Formula, Symmetry, Functional, Result
RbLi2InBr5Cl, "P1, triclinic", r2SCAN, m_e* 0.78 m_0
Ru2C, "Pnnm, orthorhombic", r2SCAN, density of electronic states g(E) within roughly 0.2 eV on either side of the Fermi level 0.965 states/eV per atom
BaCaAuSb, F-43m, SevenNet-l3i5 (machine-learned potential), average volume per atom 31.6 Å³/atom
Ca3Se2Te, "P-3m1, trigonal", r2SCAN, m_h* (harmonic average over directions) 0.448 m_0; VRH shear modulus G 32.23 GPa; Young's modulus E in the Hill approximation 78.81 GPa; c11 87.78 GPa; c12 24.13 GPa